Simulation summary

Calculations on TiGeSi (space group C2/c) with DFT-LDA yield a DOS near EF (about ±0.4 eV) of 0.374 states/eV per atom.

Calculations on SnGe2N4 (space group I-42d) with optB88-vdW yield an electron effective mass m* of 0.14 m_e.

Calculations on a (0 0 1)-oriented beta-CsCl surface (13.8 Å thin film) with PBE+D3 yield a calculated smallest direct gap of 4.887 eV. Measurements on bulk CsCl (Pm-3m) find a band gap of 8.2 eV.

With DFT-LDA, we obtain for Ga2AlAs3 (space group Imm2) a calculated electronic band gap of 0.51 eV.

With EAM (force field), we obtain for L12-ordered AgAu3 a polycrystalline transverse sound velocity of 1.366 km/s and an elastic-constant Debye temperature TD of 179.8 K.

Calculations on a (11-20)-oriented InGaPSb surface (space group P3m1) (6.3 Å thin film) with GGA-PBEsol yield an electron affinity χ of 4.46 eV.

Calculations on a neutral Te vacancy (next to 1 Bi and 2 Sb) in a sheet of BiSbSeTe2 (20-atom cell) with PBE0@PBE yield an ionization energy of 5.05 eV.

With GGA-PBE, we obtain for TiMoN2 (space group P-6m2) (+0.8% biaxial strain in the (0001) plane) a DOS near EF (about ±0.4 eV) of 0.354 states/eV per atom.

With GGA-PBE, we obtain for a (0 0 1)-oriented MgZnO2 surface (space group I41/amd) (8.6 Å thin film) a specific surface energy of 0.71 J/m².

With GGA-PBE, we obtain for InSb-I (remark: doubtful) a longitudinal wave velocity of the polycrystalline aggregate of 3.200 km/s, a polycrystalline transverse sound velocity of 1.599 km/s and an elastic-constant Debye temperature TD of 160.9 K. When it is measured, the longitudinal speed of sound is 3.4 km/s, the transverse speed of sound is 1.91 km/s (293 K) and the Debye temperature is 208 K (from elastic constants).

With GGA-PBE, we obtain for a (11-20)-oriented rhombohedral NaNbO3 surface (space group R3c) (8.1 Å thin film) an ionization energy of 7.21 eV.

Calculations on a two-dimensional crystal of Mo2S3Se (space group Pm) (2 monolayers) with r2SCAN+D3(BJ) yield a cleaving energy of 0.47 J/m².

With r2SCAN+D3(BJ), we obtain for a (100) film of MgZn2Te3 (about 11 Å thick ({110} on the underlying cubic axes), with S for the outermost Te) a calculated electronic band gap of 1.89 eV.

Calculations on the (001) surface of ZnAs (space group Pbca) (7.6 Å film) with PBE+D3 yield an ionization energy of 4.75 eV.

Calculations on MgCdO2 (space group P4/mmm) with revTPSS yield a calculated electronic band gap of 0.31 eV.

Calculations on the V(Ga)[0] defect (site 3 of 4) in Ga4TeSeS2 (space group P3m1) (simulation box of 32 atoms) with PBE+D3(BJ) (remark: doubtful: the moment doesn't fit the electron count, so bands are partly filled on this k-mesh) yield a total spin moment per cell of 0.588 μB and a maximum spin magnetic moment on a single atom of 0.036 μB.